At the r2SCAN+U level, LiVF$_{3}$ [R$\bar{3}$, rhombohedral] shows a net magnetic moment μ of 0.00 Bohr magnetons per atom. According to r2SCAN+rVV10, Tl3ScO3 [P21/m] has a net magnetic moment μ of 0.00 Bohr magnetons per atom.